First-principles data

r²SCAN run on Cd5S2Se2Te (space group I-4m2) finished: electron effective mass m* = 0.11 mₑ
DFT-LDA run on Ca4BiSe2I (space group I4/mmm) finished: electron effective mass m* = 0.26 mₑ
r²SCAN run on Ba4Sb3AsO14 (space group C2/m) finished: electron effective mass m* = 0.34 mₑ
HISS run on AuSbF6 (space group R-3) finished: electron effective mass m* = 0.60 mₑ
HSE03 run on AgAlTe2 (space group P3m1) finished: electron effective mass m* = 0.22 mₑ
r²SCAN run on NaAg3HfS4 (space group P-43m) finished: electron effective mass m* = 0.34 mₑ
r²SCAN run on AgGeSeF (space group P4/nmm) finished: electron effective mass m* = 0.60 mₑ
SCAN run on Ba2Ag2SeTeH2 (space group P4mm) finished: electron effective mass m* = 0.25 mₑ
GGA-PBEsol run on LiCuGa2O4 (space group P-6m2) finished: electron effective mass m* = 0.36 mₑ
GGA-PBEsol run on Cd5STeSe3 (space group P1) finished: electron effective mass m* = 0.06 mₑ
HSE run on Na6OTe2 (space group P-3m1) finished: electron effective mass m* = 0.22 mₑ
r²SCAN run on B7N2P4As (space group R3m) finished: electron effective mass m* = 0.31 mₑ